Simulation summary

r²SCAN+SOC run on tetragonal Al3CuPtRh [I4/mmm, No. 139] finished: theoretical band gap Eg = 0.00 eV
DFT-LDA run on monoclinic ordered AlSb0.25P0.75 [P2_1, No. 4] (remark: doubtful: it includes the strain energy of another functional's geometry) finished: heat of formation = -0.33 eV atom⁻¹
r²SCAN run on orthorhombic HgMg3Se2Te2 [Amm2, No. 38] finished: hole effective mass mh* harmonically averaged over directions = 0.329 m_e, highest phonon frequency at q = 0 for the cell used in the calculation = 294.0 cm-1, ΔH_mix relative to HgMg3Te4 (Amm2) and HgMg3Se4 (Amm2) = 16.39 meV per atom
PBEsol+D3(BJ)+SOC run on wurtzite MgSe [P6_3mc, No. 186], -4.5% (10-10) biaxial strain finished: mean atomic volume = 24.3 A^3/atom
HSE run on hexagonal InPd2Sr [P6_3/mmc, No. 194] finished: mean atomic volume = 24.0 A^3/atom
HISS run on cubic Ca3Zn [Pm-3m, No. 221], keeping the Ca3Mg lattice (remark: without LO-TO splitting) finished: highest phonon wavenumber at q = 0 (without LO–TO splitting) = 189 cm-1
GGA-PBEsol run on cubic Ca2HgPb [Fm-3m, No. 225] (remark: without LO-TO splitting) finished: highest phonon wavenumber at q = 0 (without LO–TO splitting) = 165 cm-1
vdW-DF3-opt2 run on orthorhombic CGe3Si2Sn2 [Pmm2, No. 25] finished: mean atomic volume = 21.6 A^3/atom
r²SCAN+D3(BJ) run on 1T-HfSe2 [P-3m1], -0.5% uniaxial strain along [0001] finished: mean atomic volume = 25.0 A^3/atom
DD-r²SCANH run on rhombohedral B2BaO6Pb [R-3, No. 148], +3% (10-10) biaxial strain finished: theoretical band gap Eg = 4.53 eV
LC-ωPBE run on In2GaAlP3Sb [Cm] finished: softest optical mode frequency at q = 0 (negative if unstable) = 71.29 cm-1
r²SCAN run on wolframite-type O4ScTa, under uniaxial strain of -2% in the [100] direction finished: maximum distance from Sc to its first-shell neighbors = 2.168 Å, ⟨ε⊥⟩ = 0.801 %
SevenNet-0+D3(BJ) (machine-learned potential) run on rhombohedral B5P3Sb2 [R3m, No. 160], +2% (0001) biaxial strain finished: mean atomic volume = 14.3 A^3/atom
DFT-LDA run on cubic CuInMg [F-43m, No. 216] finished: heat of formation = -0.09 eV atom⁻¹
GGA-PBEsol run on trigonal Cu3O2Tl [P-3m1, No. 164] (remark: doubtful: it relaxed to a cell whose proportions differ from the given one's by over 8%; without LO-TO splitting) finished: highest phonon wavenumber at q = 0 (without LO–TO splitting) = 596 cm-1
HSE run on rhombohedral Cl6CsInK2 [R-3, No. 148] finished: mean atomic volume = 35.2 A^3/atom
DFT-LDA run on Cd2Zn2Se3Te [Cm] finished: hole effective mass mh* harmonically averaged over directions = 0.133 m_e
BEEF-vdW run on monoclinic Cd5HgS4Se2 [C2, No. 5] finished: electron effective mass = 0.16 m_e
vdW-DF2 run on orthorhombic ordered In0.25Al0.75Sb [Pmm2, No. 25] finished: mean atomic volume = 33.9 A^3/atom
PET-OMAD-S (machine-learned potential) run on rhombohedral Cu5Pt3 [R-3m, No. 166] finished: mean atomic volume = 12.9 A^3/atom
DFT-LDA run on Ni2In-type CoGeMn finished: mean atomic volume = 11.4 A^3/atom
HISS run on trigonal HfS8Ti2Zr [P3m1, No. 156], under uniaxial strain of -3% in the [11-20] direction finished: theoretical minimum direct energy gap = 1.503 eV
r²SCAN+D3(BJ)-ATM run on tetragonal BeO4Zn3 [I-42m, No. 121], at p = 5 GPa finished: mean atomic volume = 10.0 A^3/atom
PET-MAD-S 1.6 (machine-learned potential) run on rhombohedral CN3Ti3V [R3m, No. 160] (remark: without LO-TO splitting) finished: highest phonon wavenumber at q = 0 (without LO–TO splitting) = 645 cm-1